Simulation summary

aqueous-phase silicon–nitrogen bond scission by HF2⁻ in silicon oxynitride modeled as the Si(OSiH3)3-NHSiH3 cluster, 3 additional explicit H₂O, etchant at 1 mol L⁻¹, associative reaction path; PBE0-D3(BJ)/SMD//B3LYP-D4 (remark: this method missed its lab check); Gibbs energy of the reactant complex relative to the separated reactants (25 °C) 29.7 kJ/mol; Gibbs energy of the first transition state relative to the separated reactants (Si-F forms, 25 °C) 54.5 kJ/mol; Gibbs energy of the first intermediate relative to the separated reactants (adduct, 25 °C) 37.3 kJ/mol; Gibbs energy of the second transition state relative to the separated reactants (H transfer, 25 °C) 48.4 kJ/mol; Gibbs energy of the second intermediate relative to the separated reactants (adduct, 25 °C) 20.4 kJ/mol; Gibbs energy of the third transition state relative to the separated reactants (Si-N breaks, 25 °C) 33.2 kJ/mol
Si (space group Fd-3m), La interstitial at the 90° Shockley partial dislocation, Burgers vector 1/6⟨112⟩, line along ⟨110⟩, glide plane (111), core structure: glide set, with the double-period reconstruction, one defect per 15.4 Å of line; r²SCAN (remark: this method missed its lab check); binding energy to the dislocation (positive if they attract, charge +1) 2.81 eV
fcc Cu(110) with one adsorbed Ti atom per cell, 108 Å² surface cell; r²SCAN (remark: not checked against measurements; a lower electronic state was found but not used); fraction of reflected electrons that keep their in-plane wavevector 0.53; fraction of electrons reflected into another band 0.00
an antiparallel bilayer of HfSe2 midway between AbC AcB and AbC BaC stacking, under a vertical pressure of 4 GPa, sites lettered from the bottom, anions in capitals; rev-vdW-DF2 (remark: not checked against measurements; sensitive to the choice of valence shells); energy (enthalpy) relative to AbC AcB stacking 37.09 meV per unit cell; interlayer spacing between the facing atomic planes 2.824 Å
hydroxylated α-cristobalite SiO2(101) (single silanols, 4.9 OH/nm²), band of the antisymmetric deformation of CH3 bonded to O (6 modes per cell) at the reacting site after the step O-H* + Hf(OMe)4 → O-Hf(OMe)3* + MeOH, 1.6 nm² supercell; rev-vdW-DF2 (remark: such values missed their lab check in r2SCAN+rVV10; the product may have lower forms); harmonic wavenumber (intensity-weighted mean) 1441 cm-1
C2H2 adsorbed on Si-terminated NiSi2(111); detailed balance with unit sticking on rev-vdW-DF2 (remark: this method missed its lab check on binding energies); log10 of the desorption rate constant in s⁻¹ (200 °C) -2.3; log10 of the desorption rate constant in s⁻¹ (300 °C) 1.1; log10 of the desorption rate constant in s⁻¹ (400 °C) 3.5
amorphous In-Ga-Zn-O (In:Ga:Zn = 1:3:2), O atom (bonded to 1 Ga and 2 Zn at 1.80 to 2.02 Å), quenched structure 1, no defects; HSE06 on r²SCAN geometries (remark: such values missed their lab check; a learned potential made the glass); quadrupole coupling C_Q of ¹⁷O 4.77 MHz
an adlayer of atomic H on Ni(111), 0.85 nm² cell; optB88-vdW//rev-vdW-DF2 (remark: not checked against measurements); mean formation energy per adsorbate (1.2 per nm², against H2(g)) -0.49 eV; mean formation energy per adsorbate (4.7 per nm², against H2(g)) -0.51 eV; mean formation energy per adsorbate (7.1 per nm², against H2(g)) -0.51 eV; mean formation energy per adsorbate (9.4 per nm², against H2(g)) -0.51 eV; mean formation energy per adsorbate (11.8 per nm², against H2(g)) -0.50 eV; mean formation energy per adsorbate (14.2 per nm², against H2(g)) -0.49 eV
self-trapped holes (a peroxide at charge +2) in amorphous In-Ga oxide (In:Ga = 3:1), on atoms within a few Å of an O site at the top of the valence band, originally bonded to In at 2.05 Å, In at 2.14 Å, In at 2.19 Å; DD-PBE0 (remark: a learned potential made the glass; not checked against measurements, and a related check on crystals missed; a single hole may be bound too weakly; one site in one model; a lower form of another sort isn't counted); effective correlation energy U -1.78 eV
rutile-based superlattice of TiO2 and GeO2 layered parallel to the (001) plane, alternating 2 and 2 cation planes, relaxed to zero stress, space group P-421m, ideal rutile axes with a ≤ b, single-domain response at constant strain and 0 K; LDA (remark: the same calculation in r2SCAN+rVV10 missed its lab check; undoped rutile TiO2 comes out much too soft); permittivity between fields of ±1 MV/cm (normal to the layers) 29.2; polarization induced by 1 MV/cm (normal to the layers) 2.49 μC/cm²; energy density stored at 1 MV/cm (normal to the layers) 1.25 J/cm³
HfCo3B2 (space group P6/mmm), r2SCAN structure; HSE06 + Boltzmann transport with a constant relaxation time (remark: the same calculation in r2SCAN missed its lab check on Hall coefficients for a constant mean free path; the lattice has imaginary phonons at 295 K in one or more functionals; so anisotropic that a polycrystal's value can lie far from the mean); ordinary weak-field Hall coefficient at 295 K (negative if electron-like) (field along a) 0.238 ×10⁻¹⁰ m³/C; ordinary weak-field Hall coefficient at 295 K (negative if electron-like) (field along c) 0.984 ×10⁻¹⁰ m³/C; ordinary weak-field Hall coefficient at 295 K (negative if electron-like) (averaged over directions) 0.487 ×10⁻¹⁰ m³/C
amorphous In-Ga-Zn-O (In:Ga:Zn = 5:1:3), O atom (bonded to 2 In and 2 Zn; 3.85 Å from the defect) at interstitial H (charge +1; as a hydroxyl; nearest metals Zn at 2.2 Å, Ga at 2.4 Å, In at 2.5 Å, In at 2.8 Å and In at 2.9 Å); HSE06 on r²SCAN geometries (remark: such values missed their lab check; a learned potential made the glass); quadrupole coupling C_Q of ¹⁷O 2.14 MHz
MFM capacitor at V = 0 (film: Pca21 Hf0.5Zr0.5O2 (001), both electrodes: WN (0001) with W termination), 8 cation layers thick, ordered alloy, NiAs-type WN strained to match the film, abrupt interfaces, single domain, polarization relative to cubic fluorite; HSE06 band edges on the r²SCAN+rVV10 line-up (remark: this method missed its lab check; the electrode is strained by up to 7.2%); electron barrier (interface that the polarization points away from) 2.57 eV; electron barrier (interface that the polarization points toward) 2.52 eV; hole barrier (interface that the polarization points away from) 3.22 eV; hole barrier (interface that the polarization points toward) 3.27 eV
bare Pt(111), reaction Mo(cht)(CO)3 → Mo(cht)(CO)2* + CO* (Mo(cht)(CO)3 = tricarbonyl(cycloheptatriene)molybdenum), 1.07 nm² cell; r²SCAN+rVV10 (remark: this method missed its lab check on barriers; its electronic state is in doubt); transition-state energy (relative to the separated reactants) -3.79 eV
P-4m2 Si3Ge with 2.5×10²⁰ Te atoms/cm³ occupying 2.08% of the Ge positions, ordered alloy, periodic dopants in charge state q = 0, undoped lattice parameters from r2SCAN, w/o SOC; r²SCAN (remark: the same calculation in HSE06 missed its lab check); calculated change in the band gap on doping (between the host-like band edges) -0.148 eV
crystalline Ga2O3 (space group C2/m), etch reaction 1/2 Ga2O3(s) + 3 H(Me2amd)(g) → Ga(Me2amd)3(g) + 1.5 H2O(g) (Me2amd = N,N'-dimethylacetamidinate); RPBE//r²SCAN+rVV10 (remark: only r2SCAN+rVV10 has a lab check's verdict); overall reaction energy per atom removed 0.87 eV
pyridine adsorbed on Si0.5Ge0.5(100)-(2×1), with one Cl on each dimer atom, molecularly adsorbed at 0.82 per nm²; ωB97M-V//r²SCAN+rVV10 (remark: not checked against measurements; one random arrangement of the alloy; a bond of the surface opens); adsorption energy (negative if bound) -0.68 eV
HfZrO4 (space group Pc), N_O-V_O associate, polar orthorhombic phase, Hf and Zr in alternate (001) planes, charge 0, spin 1/2, on the O site with 1 Hf and 2 Zr at a mean 2.11 Å and the O site with 2 Hf and 2 Zr at a mean 2.19 Å, about C1 symmetry, nucleus: O with 2 Zr at 2.06 to 2.13 Å and 1 Hf at 2.14 Å, 2.13 Å from the atom with the most spin; HSE; net p spin on the atom (in its PAW sphere) 0.012 electrons
H2 adsorbed on Rh(111) precovered with 2.5 acac per nm², 1.57 nm² cell, acac: acetylacetonate; RPBE//rev-vdW-DF2 (remark: the same calculation in rev-vdW-DF2 missed its lab check on clean surfaces); adsorption energy (negative if bound) -0.02 eV
Hf0.5Zr0.5O2:Mg (Pca2₁, 3.12% cation-site substitution, 1.56% of O sites vacant for charge balance), uniform cation-plane-crossing switching path through Pbcm (oxygen crosses), (111) film, ε_biax = -2%, one quasirandom Zr16Hf15MgO63 cell; r²SCAN+rVV10; volume per cation site (at the transition state) 32.28 Å³; calculated band gap (at the transition state) 3.97 eV
substitutional P on the Si site 3.1 Å below the Ni-terminated δ-Ni2Si(100) surface, lattice parameters b < a < c; rev-vdW-DF2; height of P above the clean surface's top atoms -3.02 Å; displacement of P from the lattice site 0.09 Å; distance from P to the nearest Ni 2.27 Å; Bader charge of P -0.20 e; largest displacement of a host atom 0.10 Å
Au (space group Fm-3m), Au-site Pb at the (111) ISF, relative to the bulk site; PBEsol on rescaled r²SCAN geometries (VASP) (remark: not checked against measurements); site energy (1.2 Å from the fault's middle, in hexagonal stacking) -0.132 eV; site energy (3.6 Å from the fault's middle, in cubic stacking) -0.061 eV
Li2LaTa2O7 (space group I4/mmm), relaxed using the r2SCAN functional; GGA-PBEsol; ballistic conductance per area (across the (001) plane) 0.0120 ×10¹⁵ S/m²; ballistic conductance per area (across the (100) plane) 0.233 ×10¹⁵ S/m²; ballistic conductance per area (across the (110) plane) 0.248 ×10¹⁵ S/m²; ballistic conductance per area (across the (101) plane) 0.228 ×10¹⁵ S/m²; ballistic conductance per area (across the (111) plane) 0.245 ×10¹⁵ S/m²
I2 stacking fault on the (0001) plane of a chemically disordered hcp Ti0.5Zr0.5 alloy, no segregation; RPBE on r²SCAN geometries (remark: the same calculation in r2SCAN missed its lab check); fault energy 217 mJ/m²